DFT results

diamond cubic Si (Fd-3m), Al on Si's site next to Au on Si's site, charge -1, spin 1/2, about Cs symmetry, nucleus: Si with 3 Si at 2.34 to 2.37 Å and 1 Al at 2.43 Å, 4.49 Å from the atom with the most spin, mean of 2 alike by PBEsol on HSE06 geometries => net spin on the atom (in its Voronoi cell) 0.027 electrons